- Ba₂Bi₃P₂Sr₅ (I4/mmm): r2SCAN+rVV10 computed bandgap 0.00 eV
- Ag₂Cl₈NaPd (P2/m): r²SCAN computed bandgap 0.00 eV
- Mn₂NbO₇P (Cm): HSE06 computed bandgap 4.02 eV
- ErGa₂Pd (Cmcm): r²SCAN (remark: 4f levels left out) computed bandgap 0.00 eV
- Rb₂S₆Sc₂Sn (C2/m): HSE06 computed bandgap 2.20 eV
- C₆H₆LiNO₄ (P2₁/c): r2SCAN+rVV10 computed bandgap 2.98 eV
- CrRh₂Si (I4/mmm): r²SCAN computed bandgap 0.00 eV
- Se₆TeTi₃ (P3̄m1): r2SCAN+rVV10 computed bandgap 0.00 eV